First-principles data

At the HSE12 level, rhombohedral CaLaPTe (R3m, no. 160) shows a calculated E$_{g}$ (direct) of 2.317 eV and a hole eff. mass (directional harmonic avg.) of 0.354 m_e.
According to HSE06+D3, rhombohedral CB$_{4}$Cl$_{6}$O (R3m, no. 160) (at 2 GPa) has a calculated E$_{g}$ (direct) of 5.342 eV.
At the HSE06+D3(BJ) level, monoclinic InGa$_{2}$Te$_{3}$ (C2/m, no. 12) shows a calculated E$_{g}$ (direct) of 1.622 eV.
According to GW (G0W0 from r2SCAN), MgAl10O16 (R3m) (+1.6% uniaxial strain along [1-100], other dimensions held) has a calculated E$_{g}$ (direct) of 7.549 eV.
According to WC, orthorhombic sodium antimonate (Cmcm, no. 63) has a calculated E$_{g}$ (direct) of 1.028 eV. In the lab, NaSbO3 (ilmenite, R-3) shows a band gap of 3.6 eV.
At the hybrid DFT (HSE06) level, tetragonal AgZnTaO$_{4}$ (I$\bar{4}$, no. 82) shows a calculated E$_{g}$ (direct) of 4.244 eV.
According to hybrid DFT (HSE06), rhombohedral NaLaZr$_{2}$O$_{6}$ (R3, no. 146) (uniaxial strain ε = -0.75% along [1$\bar{1}$00]) has a calculated E$_{g}$ (direct) of 5.654 eV, a strain energy of 0.541 meV atom⁻¹ and a tension-positive uniaxial stress of -1.573 GPa.
According to DFT (PBEsol), tetragonal Sr$_{2}$Ca$_{2}$Sb$_{2}$Se (I4/mmm, no. 139) (at 1 GPa) has a calculated E$_{g}$ (direct) of 0.940 eV.